compound & symmetry & system & functional & result & experiment \\
\hline
Ge2Sb2S5 & - & 2D sheet & PBE & ionisation energy 5.6 eV & - \\
Ti3VB4 & Pm, #6 & - & PBE & mean atomic volume 10 Å3/atom & - \\
Ca3GeP & Pm-3m & - & PBEsol & formation energy -0.6 eV/atom & - \\
InBNP & P-6m2, #187 & - & PET-OMAD-S+D3(BJ) (machine-learned potential) & min. optical phonon freq. at Γ (imag. as negative) -89.03 1/cm & - \\
SrMgS2 & R-3m, #166 & -1% uniaxial strain along [11-20] & PBE & min. optical phonon freq. at Γ (imag. as negative) 127.1 1/cm & - \\
InGaTe2 & I222, #23 & at 4 GPa & PBE+rVV10L & mean atomic volume 27 Å3/atom & - \\
CdI2 & - & sheet, -1% biaxial strain in its plane & LDA & average electron effective mass 0.42 m_0 & - \\
B2 TiNi & Pm-3m & - & PBE & compression modulus 158 GPa & bulk modulus 140 GPa (B2) \\